First-principles data

According to r2SCAN+rVV10, Ta2N3F (#12) (partner: Cu(001)) has an interfacial adhesion work W_adh with Cu(001) at the r²SCAN+rVV10 level of 0.39 J/m2.